DFT results

With r²SCAN, we obtain for ZnMg$_3$Ge$_2$O$_8$ [Cm] (remark: doubtful: the cell and its end members may not have kept one structure) a Mg$_2$GeO$_4$–Zn$_2$GeO$_4$ mixing energy (Cmc21 endmembers as reference) of 0.329 meV atom⁻¹. With rigid-ion Morse (force field), we obtain for ZnMgGeO$_4$ [Cmc2$_1$] (remark: doubtful: the cell and its end members may not have kept one structure) a Mg$_2$GeO$_4$–Zn$_2$GeO$_4$ mixing energy (Cmc21 endmembers as reference) of 9.156 meV atom⁻¹.